Simulation summary

In3AlSb4 [P3m1] by PET-OMAD-S (machine-learned potential) -> cell volume per atom 33.1 Å³ per atom